{"compound": "interstitial Cu at the Σ19 (331)[1-10] symmetric tilt grain boundary in diamond-cubic Si", "system": "q = 0, 1 solute atom per 0.97 nm²", "method": "DFT-HSE06", "remark": "not checked against measurements", "segregation energy from an interstitial site in bulk Si (negative if bound) (most stable site) [eV]": -0.41}